Simulation summary

We ran r²SCAN on Li₆OTe₂ (P-3m1) and found that its orientationally averaged effective hole mass (harmonic average) is 0.473 m₀.
When InPd₂Sr (P6₃/mmc) (-1% [11-20] uniaxial strain) is calculated with GGA-PBEsol (remark: without LO-TO splitting), the ω_max(Γ) is 194 cm^-1.
We ran PET-MAD-S 1.6 (machine-learned potential) on Pb2SiC (P3m1) and found that its heat of formation is 0.7 eV/atom.
We ran optB86b-vdW on CrGeSTe (R-3m) and found that its magnetic moment is 1.0 μB per atom.
When KCa2Cd2As3 (R-3m) is calculated with mBEEF, the average volume per atom is 30 Å^3/atom.
We ran r²SCAN on CuHf₂Ru (Fm-3m) (-0.8% [110] uniaxial strain) and found that its lowest Γ-point phonon frequency excluding acoustic modes (imaginary reported as negative) is 117.4 cm^-1.
We ran GGA-PBEsol on AuGa₃Mg₃Pt₂ (P-62m) (remark: without LO-TO splitting) and found that its ω_max(Γ) is 244 cm^-1.
When In₃Te₄ (R-3m) (+1.5% [1-100] uniaxial strain) is calculated with rVV10 (remark: without LO-TO splitting), the ω_max(Γ) is 136 cm^-1.
When AgAsBa₂ (Fm-3m) is calculated with MACE-MPA-0 (machine-learned potential), the average volume per atom is 34 Å^3/atom.
We ran GGA-PBEsol on TaNb5As2P4 (Imm2) and found that its theoretical band gap is 0.0 eV.
When CuNiSrZn (R3m) is calculated with PET-OMat-S (machine-learned potential) (remark: without LO-TO splitting), the ω_max(Γ) is 236 cm^-1.
We ran r²SCAN on Br₂F₂KRb (Cmcm) (+3% (100) biaxial strain) and found that its average volume per atom is 26 Å^3/atom.